Calculated properties

| Compound | Space group | Method | Incompressibility [GPa] |
|---|---|---|---|
| YRu<sub>2</sub>BP | Cmcm | PET-OMAD-S (machine-learned potential) | 189 |
| ordered Cd<sub>0.6</sub>Zn<sub>0.4</sub>Se<sub>0.4</sub>Te<sub>0.6</sub> | R3m | Stillinger-Weber (force field) | 51 |
| Pd<sub>2</sub>In<sub>3</sub>Pb | Fmm2 | DFT (r2SCAN) | 84 |
| SrZnIn<sub>2</sub>Sn | I4mm | PET-OMat-S (machine-learned potential) | 38 |